Computed values

[transition-state theory on HSE06-D3(BJ)//r2SCAN+rVV10] SiOCH model surface of methylated a-SiO2 (2.8 Si-CH3/nm², 1.4 OH/nm²), reaction O-H* + Ru(EtCp)2 → O-Ru(EtCp)* + EtCpH (Ru(EtCp)2 = bis(ethylcyclopentadienyl)ruthenium) at a full inhibitor layer of (3-aminopropyl)triethoxysilane (bound by APTES + H* → SiC7H18NO2* + C2H6O; 0.7 per nm²), lateral cell area 1.45 nm², under 10 Pa of gas (remark: not checked against measurements; one patch of a glass that a learned potential made; the slab may have a lower form; with estimated vibrations): log10 of the net rate per site in s⁻¹, ignoring competing reactions (150 °C) = -26.4, log10 of the net rate per site in s⁻¹, ignoring competing reactions (250 °C) = -20.7, log10 of the net rate per site in s⁻¹, ignoring competing reactions (350 °C) = -17.2
[transition-state theory on r2SCAN+rVV10] pristine Ru(0001), reaction Co(CO)3(NO) → Co(CO)3* + NO*, lateral cell area 1.01 nm², under 10 Pa of gas (remark: this method missed its lab check on sticking probabilities; the product can fall back, so it assumes a further step that takes 1 s; the saddle may be that of another motion): log10 of the net rate per site in s⁻¹, ignoring competing reactions (150 °C) = 1.6, log10 of the net rate per site in s⁻¹, ignoring competing reactions (250 °C) = 1.3, log10 of the net rate per site in s⁻¹, ignoring competing reactions (350 °C) = 1.1, log10 of the net rate per site in s⁻¹, ignoring competing reactions (450 °C) = 0.9
[transition-state theory on rev-vdW-DF2//r2SCAN+rVV10] OH-terminated amorphous HfO2 (6.7 OH nm⁻²), tetrakis(dimethylamido)hafnium adsorbed on a full inhibitor layer of benzotriazole (bound by benzotriazole + OH* → C6H4N3* + H2O; 4.2 per nm²), in-plane cell area 1.19 nm² (remark: not checked against measurements; one patch of a glass that a learned potential made; with estimated vibrations): log10 of the rate constant of molecular desorption in s⁻¹ (150 °C) = 11.8
[transition-state theory on rev-vdW-DF2//r2SCAN+rVV10] pristine TiN(100), reaction [C6H5N]H* + Y(MeCp)3 → [C6H5N]Y(MeCp)2* + MeCpH (Y(MeCp)3 = tris(methylcyclopentadienyl)yttrium) at a full inhibitor layer of aniline (bound by aniline → C6H6N* + ½ H2; 4.5 per nm²), lateral cell area 1.78 nm², under 10 Pa of gas (remark: not checked against measurements; from a constrained structure, not a true saddle; the final products' energy is unknown; with estimated vibrations): log10 of the net rate per site in s⁻¹, ignoring competing reactions (150 °C) = -61.8, log10 of the net rate per site in s⁻¹, ignoring competing reactions (250 °C) = -50.2, log10 of the net rate per site in s⁻¹, ignoring competing reactions (350 °C) = -42.3
[r2SCAN+rVV10] bare W(110), dimethylbis(methylcyclopentadienyl)hafnium adsorbed on a full inhibitor layer of acetic acid (bound by AcOH → C2H3O2* + ½ H2; 7.4 per nm²), less one molecule per cell,, 1.48 nm² cell (remark: its electronic state is in doubt): shortest distance from the molecule's H to an inhibitor's H = 2.31 Å, height of the precursor's Hf above the undisturbed layer's top heavy atom = 4.4 Å, net Bader charge of the adsorbed molecule = 0.01 e